First-principles data

HSE06 hybrid DFT predicts that a missing Si atom near the SiO$_{2}$/4H-SiC(11$\bar{2}$0) interface (in 4H-SiC, d = 5.3 Å from interface 1, site CN = 4 (C)) (remark: one site in one model; a metastable level; the defect moves or rebonds away from this site; this method missed its lab check) has a vertical level above valence band of 4H-SiC (charge +1 to 0) of 2.53 eV, a relaxation energy after the vertical transition (charge +1 to 0) of 0.48 eV, a vertical level above valence band of 4H-SiC (charge 0 to +1) of 1.51 eV, a relaxation energy after the vertical transition (charge 0 to +1) of 0.53 eV and a mass-weighted displacement ΔQ between the charge states (+1/0) of 1.9 amu^½ Å.